Simulation summary

With r²SCAN+rVV10, from the Fermi surface, we obtain for KW3Te3 [P63/m] a ⟨ħω_p⟩ of 1.71 eV. Calculations on epsilon-Ag3Sn [Pmmn] with r²SCAN+rVV10, from the Fermi surface yield a ⟨ħω_p⟩ of 6.56 eV. Calculations on HfTi₃N₄ [Pm3̄m] with r²SCAN, from the Fermi surface yield a ⟨ħω_p⟩ of 7.35 eV. With PBEsol, from the Fermi surface, we obtain for SrNi₂Ge [P6₃/mmc] a ⟨ħω_p⟩ of 5.30 eV. Calculations on V3C2P [P63/mmc] with r²SCAN, from the Fermi surface yield a ⟨ħω_p⟩ of 4.47 eV. Calculations on Hf₃Co [Cmcm] with r²SCAN, from the Fermi surface yield a ⟨ħω_p⟩ of 2.16 eV. With r²SCAN+rVV10, from the Fermi surface, we obtain for IrZn₂ [Cmcm] a ⟨ħω_p⟩ of 5.25 eV. Calculations on Nb₂O₃F₃ [P3̄m1] with r²SCAN+rVV10, from the Fermi surface yield a ⟨ħω_p⟩ of 2.12 eV. With r²SCAN+rVV10, from the Fermi surface, we obtain for ZrTa₂S₆ [C2/m] a ⟨ħω_p⟩ of 3.64 eV. With r²SCAN+rVV10, from the Fermi surface, we obtain for TaAu2 [I4/mmm] a ⟨ħω_p⟩ of 4.36 eV. Calculations on Ba3Sb [C2/m] with r²SCAN+rVV10, from the Fermi surface yield a ⟨ħω_p⟩ of 0.71 eV. Calculations on beta-dimolybdenum nitride with r²SCAN, from the Fermi surface yield a ⟨ħω_p⟩ of 5.24 eV.